Mg3Zn4O7 [C2], F substituting for O (site 3 of 4), 1 in 14; AK13; calculated max. energy gap near E$_F$: 2.815 eV; calculated highest occupied to lowest unoccupied eigenvalue gap: 0.000 eV
PdRhScMg, slab cut parallel to the (110) plane, ≈11 Å thick, Mg → Ag substitution at the outermost Mg sites; r²SCAN; vacuum work function: 4.1 eV
rhombohedral ordered Hg$_{0.4}$Zn$_{0.6}$Se$_{0.8}$Te$_{0.2}$ [#160], (0 1 0)-oriented surface, 8.4 Å thick layer; MS-B86bl; ionization potential: 5.4 eV
trigonal Al$_5$InN$_5$As [#156], carbon incorporated on the nitrogen sublattice (site 1 of 5), sublattice concentration 1/15; vdW-DF3-opt1 (remark: doubtful: it includes the strain energy of another functional's geometry); ΔE$_{sub}$: 2.1 eV
MgRu2Al3 [P4/mmm], (101) surface, 11.7 Å film; r²SCAN; vacuum work function: 3.9 eV
Ga2Al3Sb5 [I-4m2], (100) surface, 8.7 Å film; HSE06; ionization potential: 5.1 eV
tetragonal NiCoMn$_2$ [#119], (1 0 0)-oriented surface, 3.5 Å thick layer; r²SCAN; net magnetization: 2.8 Bohr magnetons per atom
Zr3Ti2N5 [Immm], (010) surface, 4.4 Å film; PBEsol; vacuum work function: 2.7 eV
trigonal ordered Sr$_{0.5}$Ca$_{0.5}$Si$_2$ [#164], (11$\bar{2}$0)-oriented surface, 7.8 Å thick layer; PBEsol; vacuum work function: 3.7 eV
trigonal RuMo$_2$TiN$_4$ [#164], (11$\bar{2}$0)-oriented surface, 7.1 Å thick layer; GAM (remark: doubtful: it includes the strain energy of another functional's geometry); surface energy σ: 1.7 J/m²
triclinic Mo$_{10}$Zr$_{10}$B$_2$C$_{13}$ [#1], middle impurity pair; PBEsol (remark: doubtful: the cells may differ in a second way, such as a distortion that only some of them made, so their differences needn't come from the stated change); pair interaction energy E$_{int}$ (negative values indicate attraction): 0.289 eV
ZnTi$_2$Ge$_3$, slab cut parallel to the (110) plane, around 8 Å in thickness, indices relative to the ordered structure's axes; HISS; D(E) averaged from about 0.2 eV below to about 0.2 eV above E$_F$: 0.320 states/eV per atom
monoclinic Sc$_8$As$_4$S$_3$ [#12], zirconium incorporated on the scandium sublattice (next to 2 As and 3 S), sublattice concentration 1/16; PET-MAD-S 1.6 (machine-learned potential); ΔE$_{sub}$: 0.7 eV
Mn2Al [I4/mmm]; r²SCAN; average volume per atom: 11 A^3/atom
GeAs5 [C2/m]; PET-OMat-S (machine-learned potential); average volume per atom: 20 A^3/atom
TiNiSi-type PtTiGe; r2SCAN+SOC (remark: doubtful: it includes the strain energy of another functional's geometry); formation energy per atom: -0.8 eV/atom